harmonic transition-state theory on rev-vdW-DF2 gives the reaction HCOOH* → HCO* + OH* on Mo(321) precovered with 7.2 Cl per nm² (1.11 nm² cell) (remark: this method missed its lab check on clean surfaces' barriers; any barrier to entering the layer is left out) a log10 γ (reaction probability per gas-phase collision with the surface, no blocking by the layer, 300 °C) of -0.2.
harmonic transition-state theory on RPBE//rev-vdW-DF2 gives the elementary step Ru(CH₂CHCHCH₂)(CO)₃* → Ru(CH₂CHCHCH)(CO)₃* + H* on CO-covered Ru(0001) with 7.5 preadsorbed CO per nm² (in-plane cell area 1.59 nm²) (remark: may be too fast, as any rise to the separated fragments isn't counted) a log10 γ (reaction probability per gas-phase collision with the surface, no blocking by the layer, 300 °C) of -25.1.
harmonic transition-state theory on optB88-vdW//rev-vdW-DF2 predicts that the reaction Ir(MeCp)(cod)* → Ir(cyclo[CCH2CH2CHCHCH2CH2CH])(MeCp)* + H* on Ir(111) precovered with 5.6 CO per nm² (1.61 nm² cell, cod: 1,5-cyclooctadiene) (remark: the same calculation in rev-vdW-DF2 missed its lab check on clean surfaces' barriers; any barrier to entering the layer is left out; may be too fast, as any rise to the separated fragments isn't counted) has a log10 γ (reaction probability per gas-phase collision with the surface, no blocking by the layer, 300 °C) of 0.0.